- Ge-Ge scission by HF₂⁻(aq) (Ge model cluster: Ge(OH)₂F-GeH₃), associative pathway, 3 additional explicit waters, etchant concentration 1 mol/L: B3LYP-D4/C-PCM (remark: this method missed its lab check; B3LYP-D4 and ωB97M-V disagree, so the saddle may be misplaced; ωB97M-V's barriers for Ge and SiGe are far above those from measured etch rates) free energy difference at 25 °C between the two points that fix the ωB97M-V barrier (upper minus lower) 172.7 kJ mol⁻¹
- aqueous oxidation of the Si-Si bond of SiF3-SiH2CH3 (a cluster model of carbon-doped silicon) by H2O2, 3 extra explicit H2O, [etchant] = 1 M, multistep oxidation pathway: B3LYP-D4/C-PCM (remark: this method missed its lab check) free energy difference at 25 °C between the two points that fix the ωB97M-V barrier (upper minus lower) 56.0 kJ mol⁻¹
- the aqueous cleavage of the Si-N bond of Si(OH)3-NHSiF3 (a cluster model of silicon nitride) by water (helped by H3PO4), 3 further explicit waters, etchant at 1 mol/L, associative path: B3LYP-D4/C-PCM (remark: this method missed its lab check; ωB97M-V's Si-N barriers are far below those from measured etch rates) free energy difference at 25 °C between the two points that fix the ωB97M-V barrier (upper minus lower) 71.5 kJ mol⁻¹
- HF attack on a SnF₃-OSn(OH)₃ cluster representing SnO₂ with Sn–O bond rupture in aqueous medium, with 3 extra explicit water molecules and 1 M etchant, route where the new group first attaches to the metal: B3LYP-D4/C-PCM (remark: this method missed its lab check; the metal has fewer neighbors than in many solids, so may react far more easily than its film; the metal may hold too few waters; ωB97M-V's barriers on metals are below measured ones; forms with a further bridge, which can be much lower, were left out) free energy difference at 25 °C between the two points that fix the ωB97M-V barrier (upper minus lower) 71.4 kJ mol⁻¹
- Si–Si oxidation reaction between the ClO⁻ anion and the SiHF₂–SiH₃ molecular cluster model of silicon in water, 3 extra explicit H2O, [etchant] = 1 M, multistep oxidation pathway: B3LYP-D4/C-PCM (remark: this method missed its lab check; another path, with a much lower barrier, may be taken instead; a deeper minimum may come first, from which it would be higher; rough, as its top isn't a saddle; only the oxidant's O transfer was searched, and its Cl transfer may be much faster) free energy difference at 25 °C between the two points that fix the ωB97M-V barrier (upper minus lower) 37.5 kJ mol⁻¹
- cleavage of the Si-N bond in Si(OH)₃-NHSi(OH)₃ (Si3N4 cluster model) by aqueous HF in the presence of H₃PO₄, 3 additional explicit water molecules, 1 M preassociated etchant, associative pathway: B3LYP-D4/C-PCM (remark: this method missed its lab check; rough, as its top isn't a saddle; ωB97M-V's Si-N barriers are far below those from measured etch rates) free energy difference at 25 °C between the two points that fix the ωB97M-V barrier (upper minus lower) -1.7 kJ mol⁻¹
- B-O bond cleavage in B(OH)₂-OSi(OH)₃ (a borosilicate glass cluster model) by F⁻ in aqueous solution, associative pathway, 6 additional explicit waters, etchant concentration 1 mol/L: B3LYP-D4/C-PCM (remark: this method missed its lab check) free energy difference at 25 °C between the two points that fix the ωB97M-V barrier (upper minus lower) 53.3 kJ mol⁻¹
- HCl-assisted oxidation by H₂O₂ in water of the Ge-Si bond in a Ge(SiH₃)₂(OH)-SiH₃ cluster representing SiGe, 3 additional explicit water molecules, 1 M preassociated etchant, stepwise oxidation: B3LYP-D4/C-PCM (remark: this method missed its lab check; ωB97M-V's barriers for Ge and SiGe are far above those from measured etch rates) free energy difference at 25 °C between the two points that fix the ωB97M-V barrier (upper minus lower) 77.3 kJ mol⁻¹
- H₃PO₄ attack on an Al(OH)F(H₂O)-OAl(OH)₂(H₂O) cluster representing Al₂O₃ with Al–O bond rupture in aqueous medium, with 3 extra explicit water molecules and 1 M etchant, route where the new group first attaches to the metal: B3LYP-D4/C-PCM (remark: this method missed its lab check; the metal has fewer neighbors than in many solids, so may react far more easily than its film; the metal may hold too few waters; ωB97M-V's barriers on metals are below measured ones; forms with a further bridge, which can be much lower, were left out) free energy difference at 25 °C between the two points that fix the ωB97M-V barrier (upper minus lower) 53.4 kJ mol⁻¹
- aqueous cleavage of the Si-O bond of Si(OH)3-OAs(OH)2 (a cluster model of arsenic-doped oxide) by F⁻ with NH4⁺, 3 additional explicit water molecules, 1 M preassociated etchant, associative pathway: B3LYP-D4/C-PCM (remark: this method missed its lab check) free energy difference at 25 °C between the two points that fix the ωB97M-V barrier (upper minus lower) 47.9 kJ mol⁻¹
- Si–O bond-breaking reaction between H2O and the organosilicate low-k model compound Si(CH₃)(OH)₂-OSiH₃ in the aqueous phase, associative mechanism, in pure water, 2 extra water molecules treated explicitly: B3LYP-D4/C-PCM (remark: this method missed its lab check) free energy difference at 25 °C between the two points that fix the ωB97M-V barrier (upper minus lower) 123.4 kJ mol⁻¹
- HCl attack on a MoO₂(OH)-OMoO₂OH cluster representing MoO₃ with Mo–O bond rupture in aqueous medium, 3 additional explicit water molecules, 1 M preassociated etchant, incoming ligand binds to the metal first: B3LYP-D4/C-PCM (remark: this method missed its lab check; the metal has fewer neighbors than in many solids, so may react far more easily than its film; the metal may hold too few waters; ωB97M-V's barriers on metals are below measured ones; forms with a further bridge, which can be much lower, were left out) free energy difference at 25 °C between the two points that fix the ωB97M-V barrier (upper minus lower) 52.3 kJ mol⁻¹
- aqueous cleavage of the Hf-N bond of Hf(NH2)3-NHHf(NH2)3 (a cluster model of a nitrogen-rich nitride of Hf) by HF2⁻, with 3 extra explicit water molecules and 1 M etchant, route where the new group first attaches to the metal: B3LYP-D4/C-PCM (remark: this method missed its lab check; the metal has fewer neighbors than in many solids, so may react far more easily than its film; the metal may hold too few waters; ωB97M-V's barriers on metals are below measured ones; forms with a further bridge, which can be much lower, were left out) free energy difference at 25 °C between the two points that fix the ωB97M-V barrier (upper minus lower) 41.5 kJ mol⁻¹
- aqueous oxidation of the Si-Ge bond of Si(OH)2-Ge on an edge of a ten-atom cage cut from silicon and capped with H, as on a (100) face, with Si elsewhere (a cluster model of SiGe) by H2O2, 3 extra explicit H2O, [etchant] = 1 M, multistep oxidation pathway: B3LYP-D4/C-PCM (remark: this method missed its lab check; ωB97M-V's barriers for Ge and SiGe are far above those from measured etch rates) free energy difference at 25 °C between the two points that fix the ωB97M-V barrier (upper minus lower) 73.3 kJ mol⁻¹
- HF₂⁻-induced Si-H bond rupture in the Si(GeH₃)₃-H cluster of SiGe, with NH₄⁺, in water, 3 additional explicit water molecules, 1 M preassociated etchant, associative pathway: B3LYP-D4/C-PCM (remark: this method missed its lab check) free energy difference at 25 °C between the two points that fix the ωB97M-V barrier (upper minus lower) 105.2 kJ mol⁻¹
- aqueous cleavage of the Si-Si bond of Si(OH)₂-Si on an edge of a ten-atom silicon cage capped with H, as on a (100) face (a cluster model of silicon), by HF₂⁻ with NH₄⁺, 3 additional explicit water molecules, 1 M preassociated etchant, associative pathway: B3LYP-D4/C-PCM (remark: this method missed its lab check) free energy difference at 25 °C between the two points that fix the ωB97M-V barrier (upper minus lower) 60.7 kJ mol⁻¹
- Si-H bond oxidation by ClO⁻ in water (Si cluster model Si(SiH₃)(OH)₂-H), 3 extra explicit H2O, [etchant] = 1 M, multistep oxidation pathway: B3LYP-D4/C-PCM (remark: this method missed its lab check; only the oxidant's O transfer was searched, and its Cl transfer may be much faster) free energy difference at 25 °C between the two points that fix the ωB97M-V barrier (upper minus lower) 54.9 kJ mol⁻¹
- reaction in which the OH⁻ anion, accompanied by the N(CH₃)₄⁺ cation, splits the Si–O bond of Si(CH₃)(OH)₂–OSi(OH)₃ (a cluster model of a low-permittivity organosilicate) in water, 3 additional explicit water molecules, 1 M preassociated etchant, associative pathway: B3LYP-D4/C-PCM (remark: this method missed its lab check) free energy difference at 25 °C between the two points that fix the ωB97M-V barrier (upper minus lower) 86.2 kJ mol⁻¹
- reaction of H₃PO₄(aq) with the low-k SiOCH model cluster Si(OH)₂F-CH₃ that cleaves the Si–C bond, associative pathway, 3 additional explicit waters, etchant concentration 1 mol/L: B3LYP-D4/C-PCM (remark: this method missed its lab check) free energy difference at 25 °C between the two points that fix the ωB97M-V barrier (upper minus lower) 173.0 kJ mol⁻¹
- hydrolytic cleavage of the indium–oxygen bond of the In₂O₃ model compound InF₂(H₂O)-OIn(OH)₂(H₂O) by H2O in an aqueous medium, pure-water hydrolysis, 3 explicit water molecules added: B3LYP-D4/C-PCM (remark: this method missed its lab check; the metal has fewer neighbors than in many solids, so may react far more easily than its film; the metal may hold too few waters; ωB97M-V's barriers on metals are below measured ones; forms with a further bridge, which can be much lower, were left out) free energy difference at 25 °C between the two points that fix the ωB97M-V barrier (upper minus lower) 40.5 kJ mol⁻¹
- NH₃-assisted hydrolysis of the Si–O bond in Si(CH₃)₂(OH)-OSiH₃ (a low-k organosilicate cluster model) in aqueous solution, associative pathway, 3 additional explicit waters, etchant concentration 1 mol/L: B3LYP-D4/C-PCM (remark: this method missed its lab check) free energy difference at 25 °C between the two points that fix the ωB97M-V barrier (upper minus lower) 89.2 kJ mol⁻¹
- scission of the silicon–oxygen bond of Si(OH)₃-OCH₃, a cluster model of deposited SiO₂, by H₃PO₄ in water, associative pathway, 3 additional explicit waters, etchant concentration 1 mol/L: B3LYP-D4/C-PCM (remark: this method missed its lab check) free energy difference at 25 °C between the two points that fix the ωB97M-V barrier (upper minus lower) 63.8 kJ mol⁻¹
- the aqueous cleavage of the Si-H bond of SiF3-H by OH⁻ with N(CH3)4⁺, 3 further explicit waters, etchant at 1 mol/L, its parts already together, associative path: B3LYP-D4/C-PCM (remark: this method missed its lab check; another path, with a much lower barrier, may be taken instead) free energy difference at 25 °C between the two points that fix the ωB97M-V barrier (upper minus lower) 105.4 kJ mol⁻¹
- OH⁻-induced splitting of WO₂(OH)-OWO₂OH (WO₃ model cluster) at its W–O bond under aqueous conditions, with 6 extra water molecules treated explicitly, 1 mol L⁻¹ etchant, via hydrolysis: B3LYP-D4/C-PCM (remark: this method missed its lab check; the metal has fewer neighbors than in many solids, so may react far more easily than its film; the metal may hold too few waters; ωB97M-V's barriers on metals are below measured ones; forms with a further bridge, which can be much lower, were left out) free energy difference at 25 °C between the two points that fix the ωB97M-V barrier (upper minus lower) 49.0 kJ mol⁻¹
- OH⁻-induced splitting of Zr(OH)₃-OZr(OH)₃ (ZrO₂ model cluster) at its Zr–O bond under aqueous conditions, hydrolysis, 1 extra explicit water, 1 M etchant: B3LYP-D4/C-PCM (remark: this method missed its lab check; the metal has fewer neighbors than in many solids, so may react far more easily than its film; the metal may hold too few waters; with so few waters the barrier may be far off; ωB97M-V's barriers on metals are below measured ones; forms with a further bridge, which can be much lower, were left out) free energy difference at 25 °C between the two points that fix the ωB97M-V barrier (upper minus lower) 54.7 kJ mol⁻¹
- aqueous-phase reaction SiH₃-SiH₃ + HF₂⁻ (Si–Si cleavage, Si cluster model), associative pathway, 4 additional explicit waters, etchant concentration 1 mol/L: B3LYP-D4/C-PCM (remark: this method missed its lab check) free energy difference at 25 °C between the two points that fix the ωB97M-V barrier (upper minus lower) 107.0 kJ mol⁻¹
- breaking of the Si-N bond of the SiN_x model cluster Si(NHSiH₃)₂(NH₂)-NH₂ by the HF/H₃O⁺ pair in water, 3 additional explicit water molecules, 1 M preassociated etchant, associative pathway: B3LYP-D4/C-PCM (remark: this method missed its lab check; rough, as its top isn't a saddle; ωB97M-V's Si-N barriers are far below those from measured etch rates) free energy difference at 25 °C between the two points that fix the ωB97M-V barrier (upper minus lower) 29.7 kJ mol⁻¹
- aqueous OH⁻ attack on the Si-H bond of the H-rich nitride or polysilazane model cluster SiH(NH₂)₂-H, associative pathway, 3 additional explicit waters, etchant concentration 1 mol/L: B3LYP-D4/C-PCM (remark: this method missed its lab check) free energy difference at 25 °C between the two points that fix the ωB97M-V barrier (upper minus lower) 63.1 kJ mol⁻¹
- hydrolytic cleavage of the scandium–nitrogen bond of the ScN model compound ScF₂(H₂O)-NHSc(OH)₂(H₂O) by H₃O⁺ in aqueous acid, with 3 extra water molecules treated explicitly, 1 mol L⁻¹ etchant, via hydrolysis: B3LYP-D4/C-PCM (remark: this method missed its lab check; the metal has fewer neighbors than in many solids, so may react far more easily than its film; the metal may hold too few waters; ωB97M-V's barriers on metals are below measured ones; forms with a further bridge, which can be much lower, were left out) free energy difference at 25 °C between the two points that fix the ωB97M-V barrier (upper minus lower) 56.1 kJ mol⁻¹
- oxidative attack of H₂O₂ on the Ge–Si bond of the GeH₂(SiH₃)–SiH₃ cluster model of SiGe in water, 6 extra explicit H2O, [etchant] = 1 M, multistep oxidation pathway: B3LYP-D4/C-PCM (remark: this method missed its lab check; a lower path may exist; ωB97M-V's barriers for Ge and SiGe are far above those from measured etch rates) free energy difference at 25 °C between the two points that fix the ωB97M-V barrier (upper minus lower) 131.1 kJ mol⁻¹
- the aqueous cleavage of the Si-O bond of Si(OH)2F-OSi(OH)3 (a cluster model of SiO2) by HF, 2 further explicit waters, etchant at 1 mol/L, associative path: B3LYP-D4/C-PCM (remark: this method missed its lab check) free energy difference at 25 °C between the two points that fix the ωB97M-V barrier (upper minus lower) 41.9 kJ mol⁻¹
- the aqueous cleavage of the Si-N bond of Si(NHSiH3)2(NH2)-NH2 (a cluster model of silicon nitride) by H2F3⁻, 3 further explicit waters, etchant at 1 mol/L, associative path: B3LYP-D4/C-PCM (remark: this method missed its lab check; another path, with a much lower barrier, may be taken instead; a deeper minimum may come first, from which it would be higher; ωB97M-V's Si-N barriers are far below those from measured etch rates) free energy difference at 25 °C between the two points that fix the ωB97M-V barrier (upper minus lower) 20.9 kJ mol⁻¹